1. YPd6Sb4 (P-6m2), bismuth substituting for antimony (6-fold site), 1 out of 12: DFT-r2SCAN lattice parameter along the a axis 7.736 Å, c 4.169 Å, average bond length at the dopant site (6 nearest neighbors) 2.835 Å, relative change in volume per atom 0.746 %
2. Al2S3 (C2/m): DFT-r2SCAN V/N 18.9 A^3/atom
3. pyrochlore Ca2Nb2O7, tellurium substituting for calcium, 1 out of 8: r2SCAN0 calculated electronic gap between occupied and empty levels 2.192 eV, net spin magnetisation per cell 2 μB, highest spin moment of any atom 0.585 μB
4. Rb2KCoH6 (Fm-3m): r2SCAN+rVV10 CBM effective mass 0.81 m₀
5. KLi2AsBr6 (R-3): DFT-r2SCAN (remark: doubtful) CBM effective mass 0.98 m₀
6. Ti3AsSe3 (P6_3/m), (11-20) face, slab thickness = 9.8 Å: DFT-PBEsol surface energy 1.12 J/m^2
7. Mn3Co (I4/mmm), (100) face, slab thickness = 8.7 Å: MEAM (force field) surface energy 1.70 J/m^2
8. WNiSi, (001)-cut slab, around 10 Å in thickness, indices relative to the ordered structure's axes, outermost W exchanged for Mo: DFT-r2SCAN electron work function 4.40 eV